compound & space group & functional & lightness (L*) & colour parameter a* & colour coordinate b* & C* value in CIELAB color space \\
\hline
Ca$_2$Pd$_3$GeSi$_4$ & P$\bar{4}$m2, #115 & r2SCAN & 78 & 1 & 7 & 7 \\
Sc2MgPd9 & P4/mmm & r2SCAN & 81 & -6 & -9 & 11 \\